DFT results

At the r²SCAN level, an In atom (bonded to 4 O; 3.61 Å from the defect) at interstitial H (charge -1; as H on metal; nearest metals Ga at 1.7 Å, Zn at 1.7 Å, Zn at 3.4 Å, In at 3.6 Å and Zn at 3.6 Å) in low-density a-InGaZnO4 model with ρ = 4.75 g·cm⁻³ (remark: not checked against measurements; a learned potential made the glass; usually not the lowest form at this charge; without the cell's charged background, about 0.2 eV higher per unit of positive charge; with the core hole its sign may differ) shows an In 1s binding energy shift without final-state effects, relative to the In average in the defect-free film of 0.39 eV and an initial-state contribution to the In 1s binding energy shift, referenced to the same atom with no defect present of -0.05 eV.